DFT results

| formula | symmetry | case | method | remark | result |
|---|---|---|---|---|---|
| Lu4C7 | P2_1/c | r²SCAN meta-GGA geometry, axes labelled b, c, a from longest to shortest | GGA-PBEsol | its Fermi surface is small, so slight doping could change this greatly; it has a gap, or nearly one, in some functional, so may be no metal | mean Fermi velocity 4.98 ×10⁵ m/s |
| the gas-phase dissociation SiMe2Ph → SiMe2 + Ph | - | - | ωB97M-V//ωB97X-D3(BJ) | not checked against measurements | bond dissociation energy at 0 K 3.08 eV |
| the gas-phase dissociative ionization e⁻ + AsOI → AsO + I⁺ + 2 e⁻ | - | - | B2GP-PLYP-D3(BJ)//ωB97X-D3(BJ) | not checked against measurements | thermochemical threshold energy at 0 K 12.43 eV |
| TiN(111) surface with a full O monolayer at bulk-continuation N sites, one in three O present as O-H | - | reaction O-H* + RuO4 → O* and (RuO4·H)*, cell footprint 0.93 nm², gas pressure set to 10 Pa | transition-state theory on optB88-vdW//r2SCAN+rVV10 | r2SCAN+rVV10 missed its lab check on sticking probabilities | log10 of the reverse rate constant in s⁻¹ (250 °C) 4.3; log10 of the reaction probability per collision (250 °C) 0.0 |
| silicon | - | W_{i}, charge +1, spin 1/2, about C3v symmetry, nucleus: Si with 4 Si at 2.35 to 2.37 Å, 5.93 Å from the atom with the most spin, mean of 3 alike | r2SCAN on HSE06 geometries | sensitive to the k-mesh | net spin on the atom (in its Voronoi cell) 0.009 electrons |
| gas-phase reaction SiH3Me + HF → SiH3F + CH4 | - | - | ωB97M-V//PBE0-D3(BJ) | - | reaction enthalpy at 298 K -126.8 kJ/mol; Gibbs energy of reaction at 298 K and 1 bar -126 kJ/mol; Gibbs energy of reaction at 500 K and 1 bar -124 kJ/mol; Gibbs energy of reaction at 700 K and 1 bar -121 kJ/mol |
| dissociative attachment of a free electron to GeF(OH)3 (gas phase, products Ge(OH)3⁻ and F) | - | - | ωB97M-V//ωB97X-D3(BJ) | not checked against measurements | thermochemical threshold energy at 0 K 2.89 eV |
| tungsten disilicide | I4/mmm | random substitution of silicon by phosphorus, c = 5.8/100 per lattice site, or 9% relative to Si sites only | r2SCAN on PBEsol geometries | - | rough share of the projected density of states at the Fermi level (on W) 70 %; rough share of the projected density of states at the Fermi level (on Si) 25 %; rough share of the projected density of states at the Fermi level (on P) 5 % |
| amorphous Al2O3 surface bearing 7.2 OH groups per nm² | - | reaction O-[C4H12NSi]* + Mo(NtBu)2(NMe2)2 → O-Mo(NtBu)2(NMe2)* + [C4H12NSi]NMe2 (Mo(NtBu)2(NMe2)2 = bis(tert-butylimido)bis(dimethylamido)molybdenum) at a full inhibitor layer of bis(dimethylamino)dimethylsilane (bound by SiMe2(NMe2)2 + H* → SiC4H12N* + C2H7N; 1.8 per nm²), less one molecule per cell,, cell footprint 1.11 nm², gas pressure set to 10 Pa | transition-state theory on ωB97M-V//r2SCAN+rVV10 | not checked against measurements; an unconfirmed saddle; crowded by its periodic images; one patch of a glass that a learned potential made; other bonds change too; the slab has a lower form; with estimated vibrations | log10 of the net rate per site in s⁻¹, ignoring competing reactions (150 °C) -9.4; log10 of the net rate per site in s⁻¹, ignoring competing reactions (250 °C) -8.9; log10 of the net rate per site in s⁻¹, ignoring competing reactions (350 °C) -8.7 |
| formation of IrCl₂* and SiCl₄* from IrCl₃* and SiCl₃* on the Si-terminated (011) facet of IrSi (unit cell with b < a < c) | - | - | harmonic transition-state theory on r2SCAN+rVV10//rev-vdW-DF2 | the same calculation in rev-vdW-DF2 missed its lab check on barriers; a bond is so stretched that an adsorbate may be little more than its pieces; the barrier may be far too high, as the path may not begin at the reactant's lowest pose; the path may not begin at the reactant's pose; further bonds break past the saddle | log10 of the forward rate constant in s⁻¹ (200 °C, per site at unit coverages) -6.3; log10 of the forward rate constant in s⁻¹ (300 °C, per site at unit coverages) -3.1; log10 of the forward rate constant in s⁻¹ (400 °C, per site at unit coverages) -0.8 |
| reaction HfFCl(g) + e⁻ → HfCl⁺(g) + F⁻(g) + e⁻ | - | - | B2GP-PLYP-D3(BJ)//ωB97X-D3(BJ) | not checked against measurements | thermochemical threshold energy at 0 K 10.46 eV |
| isolated slab with 5 metal-atom layers built from bulk non-polar Pbcn Hf0.5Zr0.5O2 in the (010) orientation | - | Miller indices referred to a 4.9 × 5.7 × 5.2 Å cell, alternating Hf and Zr planes, clean surface | r2SCAN+rVV10 | not checked against measurements | effective coordination number in cation layer 1 (counted from the face with the higher vacuum level) 4.7; effective coordination number in cation layer 2 (counted from the face with the higher vacuum level) 5.7; effective coordination number in cation layer 3 (counted from the face with the higher vacuum level) 5.8; effective coordination number in cation layer 4 (counted from the face with the higher vacuum level) 5.7; effective coordination number in cation layer 5 (counted from the face with the higher vacuum level) 4.8 |